DFT results

amorphous InGaZnO4 with a low mass density of 5.24 g cm⁻³, Ga atom (bonded to 4 O; 3.66 Å from the defect) at an O vacancy (charge 0; the missing O was bonded to 2 In and 2 Zn; nearest metals In at 1.5 Å, Zn at 2.3 Å, In at 2.3 Å, Zn at 3.3 Å and Ga at 3.4 Å) by r2SCAN (remark: such values missed their lab check; a learned potential made the glass) → ⁷¹Ga quadrupole coupling constant (C_Q) 16.2 MHz, quadrupolar asymmetry parameter ηQ 0.61